First-principles data

| Formula | Symmetry | Theory | Result |
|---|---|---|---|
| Y2ZnMnO6 | P2_1/c, No. 14 | r2SCAN+U | C44 115 GPa; C55 86.9 GPa; C66 76.2 GPa; C15 1.8 GPa; C25 -4.7 GPa; C35 7.1 GPa |
| Mn2CrO5 | P2/c, No. 13 | r2SCAN+U | C11 302 GPa; C12 127 GPa; C13 116 GPa; C22 390 GPa; C23 138 GPa; C33 335 GPa |